Sn(NMe2)4 adsorbed on amorphous SiO2 with 4.1 Si-CH3 per nm², coverage 0.69 per nm², intact
functional: r²SCAN+rVV10
remark: one small patch, and a learned potential made the glass
surface deformation energy: 0.01 eV
ΔE_def of the adsorbate: 0.08 eV
interaction energy between the deformed adsorbate and the deformed surface: -0.86 eV
E_ads,nl (nonlocal dispersion part of the adsorption energy): -0.59 eV